DFT results

Ir2CaSrSi2 (P4mm), neutral Si vacancy (V_Si) (site 1 of 2), 24-atom simulation cell, with respect to the elemental phases | DFT-LDA (remark: doubtful: it includes the strain energy of another functional's geometry) | E_f: 3.47 eV
La2Cu2GeSn (P-6m2), Ga-for-Ge substitution (Ga_Ge), 1 in every 4 substituted | DFT (r2SCAN) | density of electronic states g(E) within roughly 0.4 eV on either side of the Fermi level: 0.442 states/eV per atom
Zn3CdSn4As6Sb2 (P1) | DFT (PBEsol) | calculated band gap: 0.00 eV
(110) Fe3RuTi4 surface (P4/mmm), 8.4 Å thick film | DFT (r2SCAN) | density of electronic states g(E) within roughly 0.2 eV on either side of the Fermi level: 0.768 states/eV per atom
(10-11) Ni3Co2 surface (R-3m), 8.4 Å thick film | DFT (r2SCAN) | WF: 4.59 eV
(100) CuNb2 surface (I4/mcm), 12.5 Å thick film | hybrid DFT (HSE06) | density of electronic states g(E) within roughly 0.2 eV on either side of the Fermi level: 0.744 states/eV per atom
Ga4Co2Mn (P4/mmm), neutral interstitial B (B_i), periodic cell with 28 atoms | SOGGA11 | density of electronic states g(E) within roughly 0.4 eV on either side of the Fermi level: 0.647 states/eV per atom | spin polarization ratio near the Fermi energy: -3.68 % | largest on-site spin moment: 1.987 μB
AuRb4I2Cl (P2/m), Se-for-Cl substitution (Se_Cl), 1 in every 4 substituted | SevenNet-l3i5+D3(BJ) (machine-learned potential) | ΔE_sub: 2.72 eV
Co5RuTa2 (Cmmm) | DFT (r2SCAN) | atomic volume: 12.2 Å^3/atom
2H-WTe2 (P63/mmc), Ru substituting for W, 25% Ru | r²SCAN+rVV10 (remark: doubtful: the moment doesn't fit the electron count, so bands are partly filled on this k-mesh) | calculated energy gap between occupied and unoccupied states: 0.000 eV
Ba2SrCaO4 (P4/mmm) | DFT (r2SCAN) | bulk modulus: 86 GPa
palmierite-type Nb2Ba3O8, Zr-for-Ba substitution (Zr_Ba) (4-fold site), 1 in every 6 substituted | DFT (r2SCAN) (remark: doubtful: the moment doesn't fit the electron count, so bands are partly filled on this k-mesh) | net μ_spin per cell: 1.75 μB | largest on-site spin moment: 0.461 μB
Zn4PdHf (P6/mmm) | SOGGA11 | density of electronic states g(E) within roughly 0.4 eV on either side of the Fermi level: 0.337 states/eV per atom
Ag2Au (I4/mmm), neutral Ag on the Au site (Ag_Au), gold-rich, 27 atoms/cell | DFT-LDA (remark: doubtful: it includes the strain energy of another functional's geometry) | E_f: 0.11 eV
ordered SrS0.8Se0.2 (C2/m), As-for-S substitution (As_S) (site 2 of 2), 1 in every 12 substituted | DFT (PBEsol) | net μ_spin per cell: 1 μB
(110) Al3Ru2Mg surface (P4/mmm), 8.7 Å thick film | SG4 | density of electronic states g(E) within roughly 0.2 eV on either side of the Fermi level: 0.530 states/eV per atom
AuSrP (I41md) | rev-vdW-DF2 | density of electronic states g(E) within roughly 0.2 eV on either side of the Fermi level: 0.265 states/eV per atom
Ir2Rh3Co5 (P3m1) | hybrid DFT (HSE06) (remark: doubtful: the cell isn't fully relaxed) | density of electronic states g(E) within roughly 0.4 eV on either side of the Fermi level: 0.462 states/eV per atom | spin polarization ratio near the Fermi energy: -6.45 % | largest on-site spin moment: 2.392 μB
Nb3Ta4ZrN8 (P3m1) | WC (remark: doubtful) | density of electronic states g(E) within roughly 0.4 eV on either side of the Fermi level: 0.253 states/eV per atom
Mo4CrV4 (C2/m) | DFT (r2SCAN) | atomic volume: 14.1 Å^3/atom
IrCoF6 (R-3), neutral Co vacancy (V_Co), periodic cell with 32 atoms | DFT (PBEsol) | density of electronic states g(E) within roughly 0.4 eV on either side of the Fermi level: 0.657 states/eV per atom | spin polarization ratio near the Fermi energy: -75.31 % | net μ_spin per cell: 15 μB | largest on-site spin moment: 2.709 μB
(0001) C40 niobium digermanide surface, 9.0 Å thick film | DFT (r2SCAN) | specific surface energy: 1.89 J m-2
ZrSHBr, atomically thin sheet | DFT (r2SCAN) (remark: doubtful) | electron affinity: 4.58 eV
(100) WSnCdO6 surface (P42nm), 7.3 Å thick film | DFT (r2SCAN) | electron affinity: 5.15 eV